Computed values

Compound  Symmetry  Functional  Remark  Electron band mass [mₑ]
Bi$_3$Cs$_3$SeS$_5$  Cm, monoclinic  OFR2  -  0.23
Cd$_4$Mg$_2$SeTe$_5$  P3m1, trigonal  r2SCAN-L  -  0.14
ordered Cd$_{0.4}$Zn$_{0.6}$S$_{0.2}$Se$_{0.8}$  R3m, rhombohedral  vdW-DF2  -  0.09
NaAgAl2S2Te2  C2  DFT (PBEsol)  -  0.21
GaCsTe$_2$  C2, monoclinic  r2SCAN+D3(BJ)-ATM  -  1.04
RaGa2Br6  R3  rev-vdW-DF2  -  1.20
ordered Cs$_{0.5}$Na$_{0.5}$S  Imm2, orthorhombic  rMS-RPBEl  -  0.77
In$_2$AgLiSe$_3$Te  P1, triclinic  N12  -  0.12
GaCs$_4$I$_5$  I4, tetragonal  hybrid DFT (HSE06)  doubtful  0.75
ScCsSe$_2$  R3m, rhombohedral  SCAN  -  0.66
NbYO$_4$  P2/c, monoclinic  hybrid DFT (HSE06)  -  1.85
NbOCl$_2$Br  C2/m, monoclinic  r2SCAN-L  -  1.24
SrHN  I4mm, tetragonal  DFT (r2SCAN)  -  0.32
BiMg$_2$Ca$_4$AsSb$_2$  Pm, monoclinic  DFT (PBEsol)  -  0.30
TaS2H  R3m  DFT-LDA  -  0.59
YAlSi2O7  C2  DFT (r2SCAN)  -  0.52